1. hexagonal Sb2Te: r2SCAN+D4 formation energy from the elements -0.1 eV/atom
2. orthorhombic potassium copper oxide (KCuO2) (Cmcm): r2SCAN+U formation energy from the elements -1.1 eV/atom
3. orthorhombic intermetallic SrSn4 (Cmcm): DFT-r2SCAN formation energy from the elements -0.3 eV/atom
4. orthorhombic cadmium zinc antimonide (CdZnSb4) (F222): r2SCAN+rVV10 formation energy from the elements 0.0 eV/atom
5. trigonal intermetallic CoRhAl6 (P31m): DFT-r2SCAN formation energy from the elements -0.5 eV/atom
6. rocksalt PbTe (Fm-3m): r2SCAN+rVV10 formation energy from the elements -0.5 eV/atom [measured: formation enthalpy = -16.4 kcal/mol (298 K)]
7. monoclinic Cu2NiSiO4 (P2/m): r2SCAN+U formation energy from the elements -1.6 eV/atom
8. triclinic Sc2Si4O11 (P-1): DFT-r2SCAN formation energy from the elements -3.3 eV/atom
9. tetragonal Sc4O3N (I4/mmm), no spin: DFT-r2SCAN formation energy from the elements -2.9 eV/atom
10. hexagonal intermetallic Sc2VRu3 (P6_3/mmc): DFT-r2SCAN formation energy from the elements -0.5 eV/atom
11. monoclinic indium gallium selenide (InGaSe3) (Cc): r2SCAN+rVV10 formation energy from the elements -0.7 eV/atom
12. monoclinic silver zinc gallium sulfide (AgZnGaS3) (Cm): DFT-r2SCAN formation energy from the elements -0.7 eV/atom
13. trigonal scandium niobium telluride (ScNbTe3) (P3m1): r2SCAN+rVV10 formation energy from the elements -0.8 eV/atom
14. ScHfTe3 (R-3): DFT-r2SCAN formation energy from the elements -1.2 eV/atom
15. MnGeO4 (Pmc21): r2SCAN+U formation energy from the elements -1.8 eV/atom
16. Pt3TeSe3 (R3m): vdW-DF3-opt2 formation energy from the elements -0.3 eV/atom
17. cubic lithium cobalt gallium oxide (LiCo4GaO8) (F-43m): r2SCAN+U formation energy from the elements -1.6 eV/atom
18. CuAuGa2Te4 (I-4): DFT-r2SCAN formation energy from the elements -0.3 eV/atom
19. hexagonal dysprosium copper silicide (DyCuSi) (P6_3/mmc): DFT-r2SCAN formation energy from the elements -0.7 eV/atom
20. cubic barium boride (BaB6) (Pm-3m): DFT-r2SCAN formation energy from the elements -0.5 eV/atom [measured: formation enthalpy = -79.6 kcal/mol (298 K)]
21. orthorhombic zinc indium molybdenum oxide (Zn3In2MoO9) (Cmcm): DFT-HSE06 formation energy from the elements -1.6 eV/atom
22. half-Heusler HfCoSb (F-43m): optB86b-vdW formation energy from the elements -0.7 eV/atom
23. NaLiPdH6 (F-43m): r2SCAN+rVV10 formation energy from the elements -0.1 eV/atom
24. tetragonal thallium bismuth selenide (TlBiSe4) (P4/nbm): r2SCAN+rVV10 formation energy from the elements -0.3 eV/atom